Computed values

Calculations on Ni_C in 3C-carborundum (F-43m) (charge +2, Ni relaxed off the site, like an interstitial beside a vacancy, no free-carrier scattering, 1e20 defects/cm³) with PBEsol (partly with r2SCAN force constants) + T-matrix and Boltzmann transport (remark: the same calculation in r2SCAN missed its lab check on dopants that give free carriers; may not be converged in the phonon mesh; from a small supercell, whose images affect the defect strongly) yield a lattice thermal conductivity at 300 K with defect scattering from the mass difference only of 250 W/m·K.